| compound | symmetry | case | method | remark | result |
|---|---|---|---|---|---|
| zincblende GaAs | No. 216 | titanium interstitial, +1 charge state with 3 unpaired e⁻ | PBEsol | - | diagonal element of the isotropic on-site force-constant matrix of Ti 6.6 eV/Å² |
| monoclinic HfO2 | No. 14 | yttrium-copper pair (Y_Hf–Cu_i), charge +1, spin 1/2, about C1 symmetry, nucleus: O with 1 Cu at 1.92 Å and 3 Hf at 2.14 to 2.21 Å, 1.92 Å from the atom with the most spin | HSE06 | - | Fermi contact hyperfine coupling a_iso of ¹⁷O -40.5 MHz; ¹⁷O anisotropic hfi parameter (A∥ − a)/2 -16.4 MHz; ¹⁷O NQCC -3.19 MHz; asymmetry parameter η 0.89; local spin population from Voronoi analysis 0.090 electrons; s-orbital spin population in the atom's PAW sphere 0.005 electrons |
| Al-doped zinc-blende ZnO (12.5% of cation sites) with 6.25% compensating cation vacancies | - | zero pressure, one Zn39Al6O48 SQS | LDA | - | cell parameter a 4.463 Å |
| PF3 on Ru/Si-terminated CsCl-type RuSi(110) precovered with 6.2 P atoms per square nanometre | - | surface cell area 0.97 nm² | r²SCAN+rVV10//rev-vdW-DF2 | the same calculation in rev-vdW-DF2 missed its lab check on clean surfaces | chemisorption or physisorption energy (negative if bound) -1.04 eV; change in adsorbate binding energy from the clean surface (positive = weakened, negative = strengthened) 0.84 eV |
| interstitial H in amorphous In-Hf-Zn oxide (In:Hf:Zn = 3:1:2) | - | 145-atom sample no. 6 | DD-PBE0 + transition-state theory with r²SCAN prefactors | a learned potential made the glass; the activation energy is too high, to judge by measurements on In-Ga-Zn oxides; corrected for the glass's own relaxation | log₁₀(D / cm² s⁻¹) at 100 °C for E_F = E_CBM, including trapping at q = -1 -26.7; log₁₀(D / cm² s⁻¹) at 200 °C for E_F = E_CBM, including trapping at q = -1 -21.2; log₁₀(D / cm² s⁻¹) at 300 °C for E_F = E_CBM, including trapping at q = -1 -17.6; log₁₀(D / cm² s⁻¹) at 400 °C for E_F = E_CBM, including trapping at q = -1 -15.1 |
| hexagonal La2O3 | P-3m1 | C on O's site, charge 0, spin 1, on the O site with 6 La at a mean 2.73 Å, about C2h symmetry, nucleus: La with 7 O at 2.36 to 2.74 Å, 5.14 Å from the atom with the most spin, mean of 4 alike | HSE06 | the isotropic part lacks core polarization | eigenvalue of the ¹³⁹La hyperfine interaction tensor with the smallest absolute value 2.38 MHz; principal ¹³⁹La hyperfine coupling of second-largest magnitude 2.45 MHz; ¹³⁹La A-tensor principal component (largest in magnitude) 3.41 MHz |
| amorphous InGaO_x (In/Ga = 1/1) | - | O atom (bonded to 1 In and 2 Ga; 3.70 Å from the defect) at interstitial H (charge -1; as H on metal; nearest metals In at 1.8 Å, Ga at 2.9 Å, Ga at 3.0 Å, Ga at 3.2 Å and Ga at 3.3 Å) | r2SCAN | such values missed their lab check; a learned potential made the glass; usually not the lowest form at this charge | ¹⁷O quadrupole coupling C_Q (eQV_zz/h) 3.85 MHz; electric field gradient asymmetry parameter 0.72 |
| HCOOH(ads) → COOH(ads) + H(ads) on Ru(0001) at a PF3 precoverage of 2.9 nm⁻² | - | surface cell area 1.02 nm² | harmonic transition-state theory on RPBE//rev-vdW-DF2 | - | lg(k_fwd/s⁻¹) at 200 °C 5.9; lg(k_fwd/s⁻¹) at 300 °C 7.0; lg(k_fwd/s⁻¹) at 400 °C 7.8; log₁₀(k_−1/s⁻¹), reverse step, per site with θ = 1 for each reacting adsorbate, T = 300 °C 3.1 |
| interfacial Si dangling bond with two Si and one Ge neighbours at HfO2/SiO2 on Si0.75Ge0.25(001) coherently strained to Si | - | 0.4 Å into the Si0.75Ge0.25 from interface 1, the upper (001) face of Si0.75Ge0.25 against SiO2, total charge 0, reaction: Si• + NH3 → Si-NH2 + H | r²SCAN+rVV10 + transition-state theory with a kT/h prefactor | one path at one site in one model; the bonds that change differ from those named; the released atom ends up bonded, not free; not checked against measurements | log10 of the ZPE-corrected forward rate constant in s⁻¹ at 125 °C -1.6; log10 of the ZPE-corrected forward rate constant in s⁻¹ at 400 °C 4.6 |
| amorphous mixed oxide of indium, gallium and zinc in the atomic proportions 3:2:1 | - | O atom (bonded to 3 In and 1 Zn; 3.72 Å from the defect) at an O vacancy (charge 0; the missing O was bonded to 2 In and 1 Ga; nearest metals In at 1.5 Å, In at 1.8 Å, Ga at 2.2 Å, In at 3.6 Å and Ga at 3.7 Å) | r2SCAN | not checked against measurements; a learned potential made the glass; the structure isn't a minimum in HSE06; with the core hole its sign may differ | O 1s binding energy shift without final-state effects, relative to the O average in the defect-free film 0.07 eV; O 1s BE shift (initial state only, same atom, defective minus pristine) -0.05 eV |
| gaseous Cu(NH3) | - | name: amminecopper | G0W0@ωB97X-D3(BJ)//ωB97X-D3(BJ) | not checked against measurements | E_B of occupied level 7 (numbered from the HOMO, degenerate levels grouped) 18.0 eV; E_B of occupied level 8 (numbered from the HOMO, degenerate levels grouped) 29.0 eV |
| amorphous InGaO_x (In/Ga = 1/5) | - | O atom (bonded to 1 In and 2 Ga; 3.88 Å from the defect) at an O vacancy holding one H (charge -1; as H on metal; the missing O was bonded to 1 In and 2 Ga; nearest metals Ga at 1.7 Å, In at 1.8 Å, Ga at 2.2 Å, Ga at 3.2 Å and Ga at 3.3 Å) | r2SCAN | such values missed their lab check; a learned potential made the glass; metals trap two of the electrons, and in HSE06 such forms are almost never as stable as charge +1 | ¹⁷O quadrupole coupling C_Q (eQV_zz/h) 5.93 MHz; electric field gradient asymmetry parameter 0.35 |